Computed values

compound, space group, theory, remark, result
Li2TaSbO6, P4/m, SevenNet-l3i5 (machine-learned potential), without LO-TO splitting, top zone-centre optical mode 831 cm⁻¹
GeZn2PSb, #99, DFT (PBE), -, DOS within ~0.2 eV of E_F 0.329 states/eV per atom